First-principles data

When a freestanding sheet of InSbS4 (space group P2/m) (3 ML) is calculated with r²SCAN-L, the calculated E_g^dir is 0.847 eV.

When the (11-20) surface of Cu6Al (space group R-3m) (5.2 Å film) is calculated with EAM (force field), the surface energy is 1.40 J/m².

We ran PET-OMat-S+D3(BJ) (machine-learned potential) on a sheet of MgSn3O4 (space group I4mm) (2 layers) and found that its cleavage energy is 0.72 J/m².

When a (110)-oriented surface of Sc5Co4Pd (space group P4/mmm) (4.3 Å thin film) is calculated with HSE06 (remark: doubtful: it includes the strain energy of another functional's geometry), the surface energy is 1.76 J/m².

We ran r²SCAN on a (110)-oriented surface of Ca2AuBi (space group Fm-3m) (5.3 Å thin film) and found that its IP is 3.32 eV.

We ran TM on Ta5MoN6 (space group P-6) (remark: doubtful: it includes the strain energy of another functional's geometry) and found that its formation energy from the elements is -1.06 eV atom⁻¹.

We ran HSE06 on NaCl-type GaTe (remark: doubtful) and found that its mean density of states in a window of roughly ±0.4 eV centred on E_F is 0.434 states/eV per atom.

We ran BEEF-vdW on MnFe3Pt2Al6 (space group I4mm) (remark: doubtful: it includes the strain energy of another functional's geometry) and found that its formation energy from the elements is -0.53 eV atom⁻¹.

When CoCrO4 (space group Cmcm) is calculated with HSE06, the calculated band-gap energy is 2.64 eV.

We ran LDA on a (0001)-oriented surface of VSn2 (space group P6422) (4.9 Å thin film) and found that its net magnetization is 0.94 μ_B/atom.

When a freestanding sheet of CaS2O6 is calculated with HISS, the electron affinity is 1.67 eV.

We ran r²SCAN on ZrFeCo4 (space group F-43m) (remark: doubtful: the average over energy may be far from the value at the Fermi level itself, and can even change the other way) and found that its mean density of states in a window of roughly ±0.4 eV centred on E_F is 0.920 states/eV per atom and its spin polarization around the Fermi energy is -56.79 %.

When a slab model of the (110) surface of HfTiMoNi (approx. thickness 9 Å, Fe instead of the outermost Ni) is calculated with PBEsol, the net magnetization is 0.19 μ_B/atom.

When a (11-20)-oriented surface of Pt3Ag (space group R-3m) (6.9 Å thin film) is calculated with EAM (force field), the surface energy is 2.12 J/m².

When Hg5ZnS6 (space group P3m1) is calculated with r²SCAN, the lattice constant a is 4.116 Å and the unit-cell parameter c is 20.37 Å.

When In3Al4N7 (space group Imm2) is calculated with HSE06, the calculated max. energy gap near E_F is 1.961 eV and the calculated HOMO-LUMO gap is 1.961 eV.